compound & system & theory & remark & ⁶⁹Ga quadrupolar coupling constant C_Q [MHz] & η & net unpaired spin inside the atomic Voronoi polyhedron [electrons] & s-orbital spin population in the atom's PAW sphere [electrons] & p-orbital spin population in the atom's PAW sphere [electrons] & N_d↑ − N_d↓ in the atom's PAW sphere [electrons] \\
\hline
alpha-gallium(III) nitride & Hᵢ–As_N, charge 0, spin 1/2, about Cs symmetry, nucleus: Ga with 1 H at 1.82 Å and 3 N at 1.96 to 1.97 Å, with the most spin & HSE06 & this charge is never the stable one & 14.2 & 0.79 & 0.244 & 0.120 & 0.155 & 0.009 \\